First-principles data

Calculations on Al on Zr's site next to La on Zr's site in HfZrO4 [Pc] (polar orthorhombic phase, Hf and Zr in alternate (001) planes, charge -2, atom: O with 1 Al at 1.85 Å, 1 Hf at 2.03 Å and 1 La at 2.30 Å, 1.8 Å from the defect) with PBEsol ΔSCF on r²SCAN geometries (remark: such values missed their lab check) yield an O 1s binding energy shift with respect to the corresponding site in the pristine bulk of -0.52 eV and an O 1s BE shift referenced to the mean over O sites in the pristine host of -0.74 eV.
Calculations on a Ga atom (bonded to 4 O; to 5 O without the defect; 2.60 Å from the defect) at an O vacancy with one H 2.3 Å away (charge -1; as H on metal; the missing O was bonded to 1 In and 2 Ga; the metals nearest to the vacant site are Ga at 1.5 Å, Zn at 1.6 Å, Zn at 2.3 Å, Ga at 2.5 Å and Ga at 3.0 Å) in amorphous InGaZnO4 with HSE06 on r²SCAN geometries (remark: such values missed their lab check; a learned potential made the glass; metals trap two of the electrons, and in HSE06 such forms are almost never as stable as charge +1) yield a ⁷¹Ga C_Q of 30.0 MHz.